DFT results

crystal	space group	case	functional	remark	result
β-Ga2O3	C2/m	Sn on Ga's site next to interstitial O, charge -1, on the O site with 3 Ga at 1.84 to 1.94 Å and the Ga site with 6 O at 1.94 to 2.07 Å, atom: Ga with 5 O at 1.86 to 1.96 Å, 2.0 Å from the defect	PBEsol ΔSCF on r2SCAN geometries	such values missed their lab check, which had only other elements	gallium 2p core-electron binding energy minus its value at the same site in the defect-free lattice -0.68 eV; Ga 2p core-level binding energy shift relative to the average over Ga sites in the perfect crystal -0.61 eV
α-Al2O3	R-3c	Pt on Al's site	r2SCAN	the spin is unsure	number of unpaired electrons (q = +2) 1; number of unpaired electrons (q = +1) 0.0; number of unpaired electrons (q = 0) 1; number of unpaired electrons (q = -1) 2; number of unpaired electrons (q = -3) 0.0; m$_{loc}$(Pt), q = +2, PAW-sphere projection 0.33 μ_B
Ca-Ta co-doped h-BN-like AlN (25% Ca, 12.5% Ta of cation sites), constrained to be planar	-	stress-free, one quasi-random Al30Ca12Ta6N48 cell	PBEsol	not checked against measurements	energy relative to the wurtzite phase 115.5 meV per formula unit
Cu native-oxide surrogate, Cu$_{2}$O(100) with 5.6 bridging OH per square nanometer	-	reaction CoCp(CO)2 → Co(C5H5)(CO)* + CO (CoCp(CO)2 = dicarbonyl(cyclopentadienyl)cobalt), 1.43 nm² cell, gas at 10 Pa	transition-state theory on HSE06-D3(BJ)//r2SCAN+rVV10	r2SCAN+rVV10 missed its lab check on sticking probabilities; a structure isn't fully relaxed	base-10 logarithm of the per-site net rate in s⁻¹ at 150 °C, assuming no competing reactions -8.3; base-10 logarithm of the per-site net rate in s⁻¹ at 250 °C, assuming no competing reactions -7.0; base-10 logarithm of the per-site net rate in s⁻¹ at 350 °C, assuming no competing reactions -6.0; base-10 logarithm of the per-site net rate in s⁻¹ at 450 °C, assuming no competing reactions -5.3
gas-phase ion-pair formation e⁻ + BMe2(AsH3) → BMe(AsH3)⁺ + CH3⁻ + e⁻	-	-	CCSD(T)//ωB97X-D3(BJ)	not checked against measurements; the neutral has a lower form	thermodynamic energy threshold E$_{thr}$ at 0 K 10.04 eV
β-Si$_{3}$N$_{4}$(0001) with NH$_{2}$ and NH coverages of 6.0 and 6.0 nm⁻²	-	etch step (*N)2(*NH)Si(OH) + HF(g) → (*N)2SiF(OH)···*NH2 (HF adding across the Si-N back bond (to *NH)), 1.50 nm² cell	RPBE//r2SCAN+rVV10	r2SCAN+rVV10 missed its lab check on barriers; a higher saddle may lie on the way	forward barrier from the adsorbed state 1.64 eV; TS energy relative to isolated reactants 1.20 eV; ΔE‡_rev 0.21 eV
amorphous oxide with a metal composition of In:Ga:Zn = 1:3:6	-	O atom (bonded to 1 In, 1 Ga and 2 Zn; 3.55 Å from the defect) at interstitial H (charge +1; as a hydroxyl; nearest metals Ga at 2.4 Å, In at 2.6 Å, In at 2.6 Å, Zn at 2.7 Å and Zn at 2.9 Å)	r2SCAN	such values missed their lab check; a learned potential made the glass	C_Q (e²qQ/h) of ¹⁷O -2.55 MHz; asymmetry parameter η of the electric field gradient tensor 0.29
gas-phase reaction RuO3 → RuO + O2	-	-	transition-state theory on r2SCAN-D4//PBE0-D3(BJ) with Lindemann falloff	the same calculation in ωB97M-V missed its lab check on main-group rates; the saddle lies below the separated products; the program warned about an electronic state; spin-orbit coupling is treated only roughly; the products need a change of spin	decadic logarithm of the maximum rate coefficient in s⁻¹ at 300 °C in 100 Pa of N$_{2}$ -28.9
CNH(a) → CN(a) + H(a) on HfN(100)-Hf/N	-	-	rev-vdW-DF2	this method missed its lab check; the program warned about an electronic state	forward barrier E$_{a}$,fwd, referenced to the adsorbed reactant 0.87 eV
surface decomposition of C$_{2}$H$_{5}$* to CH$_{3}$CH* + H* on the Si termination of Mo$_{3}$Si(110)	-	-	harmonic transition-state theory on r2SCAN+rVV10//rev-vdW-DF2	the same calculation in rev-vdW-DF2 missed its lab check on barriers	200 °C forward rate constant, log10(k/s⁻¹) 3.8; 300 °C forward rate constant, log10(k/s⁻¹) 5.3; 400 °C forward rate constant, log10(k/s⁻¹) 6.4; log10 of the backward rate constant in site⁻¹ s⁻¹ at 300 °C and unit coverages 11.0
rhombohedral zinc indium gallium oxide ZnInGaO$_{4}$	R3m, no. 160	Ca incorporated on the In sublattice	r2SCAN	-	Bader charge on Ca for defect charge state q = -1 1.58 e
aqueous conversion of [Ti(C2H5NO2)(OH)3(H2O)2]⁺ (distorted octahedral, singlet, ligand bound by 1 carboxyl O, protonated at amine N) to [TiO(C2H5NO2)(OH)(H2O)2]⁺ (square pyramidal, singlet, ligand bound by 1 carboxyl O, protonated at amine N)	-	balanced by liquid water; ligand, in any protonation state: glycinate	ωB97M-V/SMD//B3LYP-D4 with no outer waters	not checked against measurements	change in standard Gibbs free energy at 25 °C 6.6 kJ mol⁻¹
hexagonal indium niobium sulfide InNbS$_{2}$	P$\bar{6}$m2, no. 187	r2SCAN structure	r2SCAN + Boltzmann transport with a constant mean free path	this method missed its lab check; the bands' parts of the mean Hall coefficient nearly cancel, so unequal scattering could change even its sign	1/(e·abs(mean R$_{H}$)) at 295 K 4.43 ×10²² cm⁻³; Hall mobility per nm of mean free path at 295 K 0.543 cm² V⁻¹ s⁻¹
(Sc, Ta)-codoped t-Hf$_{0.5}$Zr$_{0.5}$O$_{2}$ (P42/nmc) with dopants on 3.12% and 3.12% of cation sites, respectively	-	stress-free, one quasi-random Hf15Zr15ScTaO64 cell	HSE06	the same calculation in r2SCAN+rVV10 missed its lab check; functionals disagree widely	mean static relative permittivity at constant strain 74.4; minimum principal static dielectric constant (clamped, constant strain) 18.2; second-largest principal static permittivity at constant strain 88.6; maximum principal value of the clamped static dielectric tensor (constant strain) 116.5
P42/nmc tetragonal ZrO$_{2}$:(Nb,N), Nb on 6.25% of cation sites, N on 3.12% of anion sites	-	stress-free, one quasi-random Zr30Nb2O62N2 cell	r2SCAN+rVV10	-	theoretical density 6.088 g/cm³; effective IR-active phonon frequency 212 cm⁻¹
orthorhombic hafnium oxide HfO$_{2}$	Pca2$_{1}$, no. 29	Ru interstitial, in the lowest form on its migration path	r2SCAN	a rival form or path lies close; not checked against measurements	minimum principal component of the elastic dipole tensor, charge state +2, Fermi level at the valence band maximum (positive for expansion) 20.7 eV; intermediate principal component of the defect elastic dipole in charge state +2, Fermi energy at the valence-band maximum, positive for a defect that expands the host 24.3 eV; highest principal component of the elastic dipole tensor, P$_{max}$ (charge state +2, Fermi level at the valence band maximum, positive for expansion of the host) 40.4 eV